First-principles data

crystal	space group	case	functional	remark	result
Cu₂Al₃ intermetallic	No. 164	monocrystalline with (112̄0) top facet, current flow along [0001], zero surface specularity	r2SCAN + a Boltzmann size-effect model	not checked against measurements; its bulk resistivity comes from a calculation that missed its lab check	resistivity at 295 K for a film thickness of 5 nm 22.9 μΩ cm; resistivity at 295 K for a film thickness of 10 nm 15.9 μΩ cm; resistivity at 295 K for a film thickness of 20 nm 11.9 μΩ cm
O⁻ production by DEA to gas-phase SeO₂Cl with SeOCl as the neutral fragment	-	-	ωB97M-V//ωB97X-D3(BJ)	not checked against measurements	thermochemical threshold Eth(0 K) 0.82 eV
the aqueous cleavage of the Si-Si bond of Si(SiH3)(OH)F-SiH3 (a cluster model of silicon) by water	-	3 further explicit waters, in pure water, associative path	LC-ωPBE-D3(BJ)/SMD//B3LYP-D4	this method missed its lab check	activation free energy at 25 °C (largest rise from the reactants or any earlier minimum) 94.9 kJ mol⁻¹; log10(k_Eyring/s⁻¹) per bond at 25 °C in pure water -3.8
OH-terminated amorphous HfO₂ (6.7 OH nm⁻²)	-	N atom (bonded to 2 C and Sn; one of 2 alike) of intact adsorbed Sn(NMe2)4, 0.84 nm⁻² coverage	r2SCAN ΔSCF on r2SCAN+rVV10 geometries	not checked against measurements; one small patch, and a learned potential made the glass; at best metastable, as a reacted form is lower; a bond of the surface opens	N 1s core-level shift relative to N bonded to 2 C and Sn in gas-phase Sn(NMe2)4 -0.86 eV; initial-state contribution to ΔEB(N 1s), referenced to the N site with one Sn and 2 C neighbors in Sn[N(CH3)2]4(g) -0.11 eV; final-state (screening) part of the N 1s shift (relative to N bonded to 2 C and Sn in gaseous Sn(NMe2)4) -0.75 eV
aqueous [PbF(OH)(H2O)2]	-	seesaw, singlet	B3LYP-D4/C-PCM with no outer waters	-	harmonic wavenumber of the highest-frequency mode 3832 cm⁻¹
the gas-phase ion-pair formation e⁻ + MoCp(OMe)2 → MoCp(OMe)⁺ + OCH3⁻ + e⁻	-	-	r2SCAN-D4//ωB97X-D3(BJ)	not checked against measurements	thermochemical threshold Eth(0 K) 7.65 eV
interstitial O in amorphous In-Ga-Zn oxide (In:Ga:Zn = 1:3:2)	-	at a site where it rests at charge 0 as a peroxide ion, with O bonded to Ga at 1.96 Å, Zn at 2.13 Å, and O bonded to Ga at 1.94 Å, Ga at 2.19 Å	HISS	a learned potential made the glass; not checked against measurements, and a related check on crystals missed; a single hole may be bound too weakly; one site in one model	effective U of the defect -1.49 eV
Na_Ti in a-TiSi	-	site average	RPBE on r2SCAN geometries	not checked against measurements; a learned potential made the glass; sites were chosen for an easy hop of the host's atom	attractive interaction energy with a neighbouring Ti vacancy (negative if repulsive) 0.31 eV
a single Pd adatom at a close-packed step of W(110)	-	-	r2SCAN+rVV10	the slab's magnetism may be an artefact	distance to the closest W atom at the foot of the step 2.58 Å; Bader charge at the step's foot -0.57 e; absolute value of the Hirshfeld magnetic moment at the step's foot 0.00 μB
Cl at the Σ9 (111)/(-1-15)[1-10] asymmetric tilt grain boundary in fcc Cu	-	substituting for Cu, 3.01 solute atoms per nm²	LAK + Landauer transport	the same calculation in r2SCAN missed its lab check on pure metals' clean boundaries; a lower structure may exist; the solute changed the boundary's structure; may not be converged	additional specific resistance due to the solute 0.335 fΩ m²; areal resistance 0.481 fΩ m²; mean electron reflectivity seen from the (111) grain 34.7 %; mean electron reflectivity seen from the (1̄1̄5) grain 35.4 %; Landauer conductance per unit cross-sectional area 0.7281 ×10¹⁵ S/m²
near-interfacial (V_O + 2 F) defect in the a-Al₂O₃/bixbyite In₂O₃(001) heterostructure	-	distance to interface 1: 0.0 Å, bixbyite In₂O₃ side	DFT-r2SCAN	one site in one model; not checked against measurements	Eb relative to 2 free F atoms (positive if bound), at fixed charge q = 0 10.75 eV; binding energy (positive if bound) relative to 2 free F atoms (Fermi level at the VBM of bixbyite In2O3) 7.79 eV; binding energy (positive if bound) relative to 2 free F atoms (Fermi level at mid-gap of bixbyite In2O3) 9.45 eV; binding energy (positive if bound) relative to 2 free F atoms (Fermi level at the CBM of bixbyite In2O3) 10.75 eV
H interstitial near the amorphous HfO₂/amorphous InGaZn₄O₇ interface	-	site in a-InGaZn₄O₇ at 6.4 Å from interface no. 2, bound to 1 O in the +1 state and to 1 Ga in the -1 state	HISS	one site in one model; the same calculation in HSE06 missed its lab check	effective correlation energy U_eff at charge state 0 -4.02 eV
boundary in a bicrystal of WC-type MoP twinned on (303̄1)	-	-	LAK + Landauer transport	the same calculation in r2SCAN missed its lab check on pure metals' clean boundaries	areal resistance 3.26 fΩ m²; mean electron reflection probability 66.3 %; Landauer conductance per unit cross-sectional area 0.2031 ×10¹⁵ S/m²
isolated slab with 6 metal-atom layers built from bulk ferroelectric Pca21 ZrO₂ in the (001) orientation	-	polar axis ∥ c, adsorbate-free, P+ and P− faces refer to the as-cut slab	r2SCAN+rVV10	not checked against measurements; the film left that phase as it relaxed, and what it became depends on the search	average bond length of 2-fold coordinated O at the positive polar surface 2.03 Å; avg. Bader charge of O (CN = 2, +P surface) -1.27 e; average bond length of 3-fold coordinated O at the positive polar surface 2.10 Å; avg. Bader charge of O (CN = 3, +P surface) -1.33 e
the gas-phase reaction AlH2I → AlH2 + I	-	-	a collision-limit estimate on ωB97M(2)//PBE0-D3(BJ) with Lindemann falloff	not checked against measurements	log10 of the upper-bound rate coefficient in s⁻¹ (300 °C, 100 Pa N₂ buffer gas) -20.0
diamond (C)	-	divacancy (V_C–V_C), charge +1, spin 1/2, about Cs symmetry, nucleus: C with 3 C at 1.49 to 1.51 Å, with the most spin, mean of 2 alike	r2SCAN on HSE06 geometries	may be spin-contaminated	atomic spin population (Voronoi partitioning) 0.420 electrons
wurtzite GaN	No. 186	B-F pair (B_Ga–F_N), charge +2, Cs symmetry, local vibrational mode: the highest of 9	RPBE at r2SCAN's lattice	-	harmonic frequency 957 cm⁻¹
vacancy of Li at the 180° domain wall on (11-20) in R3c LiTaO3	-	Y-type wall, q = -1, defect at (0.25, 0.25, 0.25) in the rhombohedral cell of the paraelectric parent, 81 Å² of wall per defect	r2SCAN+rVV10	not checked against measurements; uncorrected for its images' field, which can attract the wall	activation energy for the domain wall to step through the defect (easier direction) 0.084 eV; activation energy of the single wall step that crosses the defect, taken in the harder direction 0.110 eV; overall energy barrier for the domain wall to pass the defect, easier direction 0.195 eV; overall energy barrier for the domain wall to pass the defect, harder direction 0.195 eV
loss of one H atom from adsorbed CH₃O to the surface, forming HCHO* and H*, on Al-terminated Al₃Ti(110)	-	-	harmonic transition-state theory on rev-vdW-DF2	this method missed its lab check on barriers	log10(k1/s⁻¹), forward step, T = 200 °C -1.4; log10(k1/s⁻¹), forward step, T = 300 °C 0.9; log10(k1/s⁻¹), forward step, T = 400 °C 2.6; log₁₀(k_−1/s⁻¹), reverse step, per site with θ = 1 for each reacting adsorbate, T = 300 °C 8.3
adsorbed Si₃H₈ on the silicon-terminated (210) surface of HfSi (indexed with b < c < a)	-	-	optB88-vdW//rev-vdW-DF2	the same calculation in rev-vdW-DF2 missed its lab check; an adsorbate has partly split	E_ads (negative if bound) -2.26 eV; formation energy w.r.t. SiH₄(g) + H₂(g) -2.06 eV
Si	No. 227	sheared along [110] on (001), cell otherwise free to relax	DFT-r2SCAN	-	d_min(Si–Si) at peak stress (neighbor pairs of the unstrained lattice) 2.27 Å; maximum Si-Si distance at maximum stress among pairs that are neighbors at zero strain 2.51 Å
the reaction hfac* → CF3C(O)CC(CF3)O* + H* on Ir(111)	-	hfac: hexafluoroacetylacetonate	harmonic transition-state theory on optB88-vdW//rev-vdW-DF2	the same calculation in rev-vdW-DF2 missed its lab check on barriers	log10(k1/s⁻¹), forward step, T = 200 °C 6.5; log10(k1/s⁻¹), forward step, T = 300 °C 7.8; log10(k1/s⁻¹), forward step, T = 400 °C 8.6; log₁₀(k_−1/s⁻¹), reverse step, per site with θ = 1 for each reacting adsorbate, T = 300 °C 5.4
amorphous Si3N4 with 4.3 NH2 and 4.3 NH per nm²	-	reaction [C2H3O2]* + Hf(OiPr)4 → OiPr* + [C2H3O2]Hf(OiPr)3 (Hf(OiPr)4 = tetraisopropoxohafnium) at a full inhibitor layer of acetic acid (bound by AcOH + NH2* → C2H3O2* + NH3; 4.3 per nm²), less one molecule per cell,, 1.16 nm² cell	ωB97M-V//r2SCAN+rVV10	not checked against measurements; crowded by its periodic images; from a constrained structure, not a true saddle; its edge-sharing tetrahedra may be unusually reactive; one patch of a glass that a learned potential made; the slab has a lower form	activation energy from the adsorbed state 1.93 eV
ZnO:Mg (16.7 cat%), layered hexagonal structure with the layers fixed flat	-	epitaxial constraint: wurtzite-phase (0001), biaxial strain -3%, single quasirandom configuration, Zn₄₀Mg₈O₄₈	DFT (LDA)	not checked against measurements	unit-cell parameter a 3.099 Å; unit-cell parameter c 5.436 Å